Relaxed structures from a DFT study of EtSH adsorbed on β-Si3N4(0001) with 6.0 Cl and 6.0 NH per nm²

They can include metastable forms and reference structures, such as a clean host or a free molecule. Learned potentials proposed many of the starting structures, and made any amorphous part.

A slab (C2Cl9H33N60SSi45), relaxed in r2SCAN+rVV10 with the first 60 atoms held:
150
Lattice="13.1581 0 0 -6.5791 11.3953 0 0 0 30" pbc="T T F"
H 10.907 0.976 5
H 6.859 1.361 5
H 1.971 1.461 5
H 4.328 4.775 5
H 0.28 5.159 5
H 8.55 5.26 5
H -2.251 8.573 5
H 6.859 8.957 5
H 1.971 9.058 5
H 4.546 1.866 5.36
H -0.657 2.727 5.36
H 9.268 3.005 5.359
H -2.033 5.664 5.36
H 5.922 6.525 5.36
H 2.689 6.803 5.359
H 4.546 9.463 5.36
H -0.657 10.323 5.36
H -3.89 10.602 5.359
N 8.772 0 6.197
Si 10.487 0.212 6.197
Si 7.731 1.379 6.197
Si 1.52 2.207 6.197
N -0.203 2.392 6.197
N 4.609 2.426 6.197
N 8.752 2.779 6.197
N 2.193 3.798 6.197
Si 3.908 4.011 6.197
Si 1.152 5.177 6.197
Si 8.099 6.006 6.197
N -1.97 6.225 6.197
N 6.376 6.191 6.197
N 2.173 6.577 6.197
N -4.386 7.597 6.197
Si -2.672 7.809 6.197
Si 7.731 8.975 6.197
Si 1.52 9.804 6.197
N -0.203 9.989 6.197
N 4.609 10.023 6.197
N -4.406 10.375 6.197
N 4.386 0 7.649
N 10.985 1.02 7.649
N 1.97 1.372 7.649
N 6.782 1.406 7.649
Si 5.059 1.591 7.649
Si -1.152 2.42 7.649
Si 9.251 3.586 7.649
N -2.193 3.799 7.649
N 4.406 4.818 7.649
N 0.203 5.205 7.649
N 8.549 5.171 7.649
Si -1.52 5.389 7.649
Si 5.427 6.218 7.649
Si 2.672 7.384 7.649
N 4.386 7.597 7.649
N -2.173 8.617 7.649
N 1.97 8.969 7.649
N 6.782 9.003 7.649
Si 5.059 9.188 7.649
Si -1.152 10.017 7.649
Si -3.908 11.183 7.649
N 8.772 0 9.104
Si 10.489 0.206 9.098
Si 7.736 1.384 9.098
Si 1.512 2.21 9.097
N -0.215 2.389 9.099
N 4.617 2.419 9.097
N 8.755 2.79 9.098
N 2.193 3.799 9.105
Si 3.909 4.004 9.098
Si 1.156 5.183 9.099
Si 8.092 6.007 9.099
N -1.962 6.216 9.098
N 6.365 6.187 9.098
N 2.176 6.588 9.097
N -4.386 7.597 9.105
Si -2.67 7.802 9.098
Si 7.736 8.98 9.098
Si 1.513 9.806 9.098
N -0.215 9.985 9.098
N 4.618 10.016 9.097
N -4.404 10.387 9.097
N 1.985 1.384 10.548
N 6.785 1.389 10.55
N 4.389 4.826 10.55
N 1.982 8.98 10.55
N 4.386 0 10.648
N 10.968 1.025 10.55
Si 5.069 1.588 10.556
Si -1.159 2.411 10.562
Si 9.249 3.596 10.559
N 0.207 5.188 10.551
N 8.562 5.182 10.551
Si -1.51 5.385 10.559
Si 5.419 6.213 10.557
Si 2.67 7.395 10.556
N 4.386 7.598 10.647
N -2.191 8.622 10.551
N 6.785 8.987 10.551
Si 5.069 9.185 10.557
Si -1.16 10.009 10.557
Si -3.909 11.193 10.556
N -2.193 3.797 10.65
N -0.139 2.387 11.928
N 4.581 2.483 11.92
N 8.719 2.725 11.922
N 6.437 6.191 11.922
N -2.001 6.278 11.924
N 2.144 6.524 11.921
N -0.143 9.985 11.923
N 4.577 10.077 11.922
N -4.437 10.322 11.921
Si 10.462 0.221 11.993
Si 7.733 1.355 11.992
Si 1.54 2.225 11.987
Si 3.887 4.021 11.992
Si 1.155 5.157 11.994
Si 8.116 6.019 11.995
Si -2.694 7.816 11.993
Si 7.735 8.953 11.991
Si 1.536 9.818 11.992
N 2.193 3.8 12.06
N -4.387 7.597 12.061
N 2.189 11.393 12.056
H 4.589 1.958 12.785
H -0.593 2.647 12.796
H 9.182 2.982 12.785
H -2.007 5.748 12.786
H 5.979 6.452 12.787
H 2.597 6.791 12.786
H 4.569 9.546 12.784
H -0.599 10.251 12.786
H -3.962 10.57 12.779
Cl 10.954 1.111 13.786
Cl 2.081 1.342 13.783
Cl 6.72 1.346 13.796
Cl 4.386 4.896 13.798
Cl 8.627 5.146 13.796
Cl 0.146 5.154 13.796
Cl -2.196 8.699 13.797
Cl 2.048 8.946 13.796
Cl 6.726 8.956 13.8
H -0.039 0.344 15.55
H 0.759 2.849 15.909
C -0.017 0.696 16.582
S -0.339 2.49 16.595
H 2.134 0.752 16.784
H 12.273 0.268 17.087
H -5.181 10.608 17.244
C 1.271 0.298 17.276
H 1.273 0.62 18.317

A slab (C2Cl9H33N60SSi45), relaxed in r2SCAN+rVV10 with the first 60 atoms held:
150
Lattice="13.1581 0 0 -6.5791 11.3953 0 0 0 30" pbc="T T F"
H 10.907 0.976 5
H 6.859 1.361 5
H 1.971 1.461 5
H 4.328 4.775 5
H 0.28 5.159 5
H 8.55 5.26 5
H -2.251 8.573 5
H 6.859 8.957 5
H 1.971 9.058 5
H 4.546 1.866 5.36
H -0.657 2.727 5.36
H 9.268 3.005 5.359
H -2.033 5.664 5.36
H 5.922 6.525 5.36
H 2.689 6.803 5.359
H 4.546 9.463 5.36
H -0.657 10.323 5.36
H -3.89 10.602 5.359
N 8.772 0 6.197
Si 10.487 0.212 6.197
Si 7.731 1.379 6.197
Si 1.52 2.207 6.197
N -0.203 2.392 6.197
N 4.609 2.426 6.197
N 8.752 2.779 6.197
N 2.193 3.798 6.197
Si 3.908 4.011 6.197
Si 1.152 5.177 6.197
Si 8.099 6.006 6.197
N -1.97 6.225 6.197
N 6.376 6.191 6.197
N 2.173 6.577 6.197
N -4.386 7.597 6.197
Si -2.672 7.809 6.197
Si 7.731 8.975 6.197
Si 1.52 9.804 6.197
N -0.203 9.989 6.197
N 4.609 10.023 6.197
N -4.406 10.375 6.197
N 4.386 0 7.649
N 10.985 1.02 7.649
N 1.97 1.372 7.649
N 6.782 1.406 7.649
Si 5.059 1.591 7.649
Si -1.152 2.42 7.649
Si 9.251 3.586 7.649
N -2.193 3.799 7.649
N 4.406 4.818 7.649
N 0.203 5.205 7.649
N 8.549 5.171 7.649
Si -1.52 5.389 7.649
Si 5.427 6.218 7.649
Si 2.672 7.384 7.649
N 4.386 7.597 7.649
N -2.173 8.617 7.649
N 1.97 8.969 7.649
N 6.782 9.003 7.649
Si 5.059 9.188 7.649
Si -1.152 10.017 7.649
Si -3.908 11.183 7.649
N 8.772 0 9.104
Si 10.489 0.206 9.098
Si 7.736 1.384 9.098
Si 1.512 2.21 9.097
N -0.215 2.389 9.1
N 4.617 2.419 9.097
N 8.755 2.79 9.098
N 2.192 3.799 9.105
Si 3.909 4.004 9.098
Si 1.156 5.183 9.098
Si 8.092 6.007 9.099
N -1.962 6.216 9.098
N 6.365 6.187 9.098
N 2.176 6.588 9.097
N -4.386 7.597 9.105
Si -2.67 7.802 9.098
Si 7.736 8.981 9.098
Si 1.513 9.806 9.098
N -0.215 9.985 9.098
N 4.618 10.016 9.097
N -4.404 10.387 9.097
N 1.984 1.384 10.549
N 6.785 1.389 10.55
N 1.983 8.98 10.549
N 4.386 0 10.648
N 10.968 1.024 10.551
Si 5.069 1.588 10.557
Si -1.16 2.412 10.562
Si 9.248 3.596 10.559
N -2.193 3.797 10.65
N 4.389 4.825 10.55
N 0.207 5.189 10.551
N 8.562 5.182 10.551
Si -1.51 5.385 10.558
Si 5.419 6.212 10.557
Si 2.671 7.396 10.556
N 4.387 7.598 10.645
N -2.191 8.622 10.551
N 6.786 8.988 10.551
Si 5.069 9.185 10.557
Si -1.161 10.009 10.557
Si -3.909 11.194 10.556
N -0.14 2.39 11.929
N 4.579 2.482 11.921
N 8.719 2.724 11.923
N 6.437 6.192 11.923
N -2.003 6.278 11.923
N 2.147 6.524 11.92
N -0.143 9.985 11.922
N 4.576 10.076 11.922
N -4.436 10.322 11.921
Si 10.462 0.219 11.993
Si 7.734 1.355 11.992
Si 1.538 2.225 11.988
Si 3.886 4.02 11.992
Si 1.156 5.159 11.993
Si 8.116 6.019 11.995
Si -2.694 7.816 11.993
Si 7.735 8.953 11.992
Si 1.536 9.818 11.991
N 2.192 3.8 12.063
N 8.771 7.597 12.062
N 2.19 11.393 12.056
H 4.587 1.957 12.785
H -0.595 2.649 12.796
H 9.183 2.982 12.785
H -2.011 5.747 12.785
H 5.979 6.453 12.787
H 2.599 6.792 12.785
H 4.57 9.546 12.784
H -0.599 10.25 12.786
H -3.962 10.571 12.78
Cl 10.957 1.107 13.788
Cl 2.073 1.342 13.787
Cl 6.72 1.347 13.796
Cl 4.387 4.895 13.799
Cl 8.627 5.146 13.796
Cl 0.146 5.167 13.794
Cl -2.195 8.698 13.797
Cl 2.048 8.945 13.796
Cl 6.726 8.957 13.8
H -0.043 0.42 15.664
H 0.74 2.95 15.862
S -0.373 2.635 16.544
C -0.041 0.848 16.667
H 2.107 0.935 16.891
H 12.246 0.45 17.191
C 1.241 0.517 17.408
H -5.204 10.829 17.468
H 1.226 0.923 18.419

A slab (C2Cl9H33N60SSi45), relaxed in r2SCAN+rVV10 with the first 60 atoms held:
150
Lattice="13.1581 0 0 -6.5791 11.3953 0 0 0 30" pbc="T T F"
H 10.907 0.976 5
H 6.859 1.361 5
H 1.971 1.461 5
H 4.328 4.775 5
H 0.28 5.159 5
H 8.55 5.26 5
H -2.251 8.573 5
H 6.859 8.957 5
H 1.971 9.058 5
H 4.546 1.866 5.36
H -0.657 2.727 5.36
H 9.268 3.005 5.359
H -2.033 5.664 5.36
H 5.922 6.525 5.36
H 2.689 6.803 5.359
H 4.546 9.463 5.36
H -0.657 10.323 5.36
H -3.89 10.602 5.359
N 8.772 0 6.197
Si 10.487 0.212 6.197
Si 7.731 1.379 6.197
Si 1.52 2.207 6.197
N -0.203 2.392 6.197
N 4.609 2.426 6.197
N 8.752 2.779 6.197
N 2.193 3.798 6.197
Si 3.908 4.011 6.197
Si 1.152 5.177 6.197
Si 8.099 6.006 6.197
N -1.97 6.225 6.197
N 6.376 6.191 6.197
N 2.173 6.577 6.197
N -4.386 7.597 6.197
Si -2.672 7.809 6.197
Si 7.731 8.975 6.197
Si 1.52 9.804 6.197
N -0.203 9.989 6.197
N 4.609 10.023 6.197
N -4.406 10.375 6.197
N 4.386 0 7.649
N 10.985 1.02 7.649
N 1.97 1.372 7.649
N 6.782 1.406 7.649
Si 5.059 1.591 7.649
Si -1.152 2.42 7.649
Si 9.251 3.586 7.649
N -2.193 3.799 7.649
N 4.406 4.818 7.649
N 0.203 5.205 7.649
N 8.549 5.171 7.649
Si -1.52 5.389 7.649
Si 5.427 6.218 7.649
Si 2.672 7.384 7.649
N 4.386 7.597 7.649
N -2.173 8.617 7.649
N 1.97 8.969 7.649
N 6.782 9.003 7.649
Si 5.059 9.188 7.649
Si -1.152 10.017 7.649
Si -3.908 11.183 7.649
N 8.772 0 9.104
Si 10.488 0.205 9.098
Si 7.735 1.384 9.098
Si 1.512 2.209 9.099
N -0.214 2.389 9.097
N 4.618 2.418 9.099
N 8.754 2.79 9.097
N 2.193 3.798 9.105
Si 3.909 4.003 9.097
Si 1.156 5.182 9.098
Si 8.092 6.008 9.098
N -1.962 6.217 9.098
N 6.365 6.187 9.097
N 2.176 6.587 9.097
N -4.386 7.597 9.105
Si -2.669 7.803 9.099
Si 7.736 8.981 9.098
Si 1.512 9.806 9.098
N -0.215 9.985 9.098
N 4.618 10.015 9.098
N -4.403 10.387 9.098
N 10.969 1.026 10.55
N 4.388 4.825 10.548
N 1.984 8.98 10.55
N 4.387 0.001 10.65
N 1.983 1.384 10.551
N 6.787 1.39 10.55
Si 5.071 1.589 10.562
Si -1.161 2.414 10.556
Si 9.248 3.596 10.557
N -2.194 3.799 10.646
N 0.206 5.187 10.55
N 8.561 5.181 10.551
Si -1.511 5.386 10.557
Si 5.419 6.212 10.556
Si 2.669 7.395 10.557
N 4.386 7.597 10.648
N -2.19 8.623 10.551
N 6.786 8.986 10.551
Si 5.07 9.184 10.557
Si -1.159 10.01 10.559
Si -3.909 11.194 10.559
N -0.143 2.395 11.921
N 4.581 2.484 11.928
N 8.722 2.724 11.922
N 6.437 6.191 11.921
N -2.002 6.277 11.922
N 2.139 6.524 11.92
N -0.14 9.987 11.923
N 4.582 10.078 11.922
N -4.436 10.321 11.923
Si 10.467 0.22 11.992
Si 7.737 1.353 11.993
Si 1.534 2.221 11.994
Si 3.883 4.019 11.987
Si 1.154 5.154 11.992
Si 8.116 6.021 11.992
Si -2.692 7.818 11.995
Si 7.736 8.953 11.993
Si 1.539 9.819 11.992
N 2.192 3.798 12.061
N -4.386 7.596 12.062
N 2.196 11.393 12.056
H 4.582 1.961 12.796
H -0.601 2.653 12.785
H 9.185 2.983 12.784
H -1.998 5.751 12.787
H 5.985 6.478 12.779
H 2.59 6.793 12.785
H 4.58 9.55 12.786
H -0.595 10.26 12.785
H -3.973 10.58 12.786
Cl 10.966 1.1 13.796
Cl 2.038 1.345 13.795
Cl 6.719 1.336 13.787
Cl 4.378 4.927 13.785
Cl 0.146 5.15 13.798
Cl 8.618 5.145 13.8
Cl -2.191 8.697 13.796
Cl 2.053 8.945 13.796
Cl 6.723 8.944 13.797
H 6.28 3.573 15.602
H 3.703 3.006 15.888
S 4.546 2.22 16.577
C 5.938 3.396 16.622
H 4.807 5.227 16.824
H 6.729 2.851 17.14
C 5.615 4.698 17.331
H 6.492 5.351 17.34
H 5.303 4.519 18.36

A slab (C2Cl9H33N60SSi45), relaxed in r2SCAN+rVV10 with the first 60 atoms held:
150
Lattice="13.1581 0 0 -6.5791 11.3953 0 0 0 30" pbc="T T F"
H 10.907 0.976 5
H 6.859 1.361 5
H 1.971 1.461 5
H 4.328 4.775 5
H 0.28 5.159 5
H 8.55 5.26 5
H -2.251 8.573 5
H 6.859 8.957 5
H 1.971 9.058 5
H 4.546 1.866 5.36
H -0.657 2.727 5.36
H 9.268 3.005 5.359
H -2.033 5.664 5.36
H 5.922 6.525 5.36
H 2.689 6.803 5.359
H 4.546 9.463 5.36
H -0.657 10.323 5.36
H -3.89 10.602 5.359
N 8.772 0 6.197
Si 10.487 0.212 6.197
Si 7.731 1.379 6.197
Si 1.52 2.207 6.197
N -0.203 2.392 6.197
N 4.609 2.426 6.197
N 8.752 2.779 6.197
N 2.193 3.798 6.197
Si 3.908 4.011 6.197
Si 1.152 5.177 6.197
Si 8.099 6.006 6.197
N -1.97 6.225 6.197
N 6.376 6.191 6.197
N 2.173 6.577 6.197
N -4.386 7.597 6.197
Si -2.672 7.809 6.197
Si 7.731 8.975 6.197
Si 1.52 9.804 6.197
N -0.203 9.989 6.197
N 4.609 10.023 6.197
N -4.406 10.375 6.197
N 4.386 0 7.649
N 10.985 1.02 7.649
N 1.97 1.372 7.649
N 6.782 1.406 7.649
Si 5.059 1.591 7.649
Si -1.152 2.42 7.649
Si 9.251 3.586 7.649
N -2.193 3.799 7.649
N 4.406 4.818 7.649
N 0.203 5.205 7.649
N 8.549 5.171 7.649
Si -1.52 5.389 7.649
Si 5.427 6.218 7.649
Si 2.672 7.384 7.649
N 4.386 7.597 7.649
N -2.173 8.617 7.649
N 1.97 8.969 7.649
N 6.782 9.003 7.649
Si 5.059 9.188 7.649
Si -1.152 10.017 7.649
Si -3.908 11.183 7.649
N 8.772 0 9.105
Si 10.488 0.205 9.097
Si 7.736 1.384 9.098
Si 1.512 2.209 9.098
N -0.215 2.388 9.098
N 4.617 2.418 9.098
N 8.755 2.79 9.098
N 2.193 3.798 9.105
Si 3.909 4.004 9.098
Si 1.156 5.183 9.098
Si 8.092 6.007 9.099
N -1.961 6.217 9.098
N 6.365 6.186 9.097
N 2.176 6.588 9.097
N -4.386 7.597 9.105
Si -2.669 7.802 9.099
Si 7.736 8.98 9.098
Si 1.512 9.806 9.098
N -0.215 9.986 9.098
N 4.617 10.016 9.097
N -4.404 10.387 9.098
N 10.969 1.025 10.55
N 1.983 8.98 10.55
N 4.385 0 10.648
N 1.98 1.383 10.552
N 6.786 1.39 10.552
Si 5.069 1.587 10.558
Si -1.161 2.413 10.557
Si 9.249 3.597 10.558
N -2.192 3.799 10.647
N 4.39 4.823 10.551
N 0.207 5.19 10.55
N 8.561 5.182 10.551
Si -1.509 5.386 10.559
Si 5.419 6.211 10.557
Si 2.671 7.396 10.555
N 4.387 7.597 10.644
N -2.19 8.621 10.552
N 6.786 8.987 10.55
Si 5.07 9.183 10.555
Si -1.161 10.009 10.558
Si -3.91 11.193 10.558
N -0.144 2.393 11.924
N 4.579 2.48 11.923
N 8.725 2.724 11.923
N 6.436 6.191 11.922
N -2.004 6.276 11.925
N 2.148 6.524 11.92
N -0.142 9.988 11.922
N 4.577 10.074 11.92
N -4.439 10.323 11.923
Si 10.464 0.216 11.988
Si 7.736 1.357 11.993
Si 1.535 2.225 11.992
Si 3.886 4.018 11.993
Si 1.158 5.158 11.992
Si 8.115 6.02 11.995
Si -2.694 7.815 11.994
Si 7.735 8.952 11.993
Si 1.536 9.818 11.992
N 8.771 -0.001 12.06
N 2.193 3.799 12.059
N 8.771 7.597 12.06
H 4.58 1.952 12.787
H -0.598 2.693 12.778
H 9.179 2.994 12.787
H -2.009 5.747 12.789
H 5.979 6.455 12.785
H 2.603 6.79 12.784
H 4.577 9.546 12.783
H -0.6 10.245 12.788
H -3.971 10.577 12.784
Cl 10.97 1.087 13.795
Cl 2.049 1.351 13.799
Cl 6.728 1.354 13.799
Cl 4.386 4.895 13.799
Cl 8.626 5.149 13.796
Cl 0.141 5.156 13.786
Cl -2.194 8.697 13.797
Cl 2.047 8.945 13.797
Cl 6.721 8.948 13.796
H -0.264 2.58 15.396
H 10.277 2.985 15.979
C -0.526 2.809 16.428
S -2.003 3.887 16.449
H 0.845 4.474 16.624
H -0.766 1.877 16.94
H 1.519 2.909 17.081
C 0.62 3.527 17.117
H 0.384 3.733 18.162
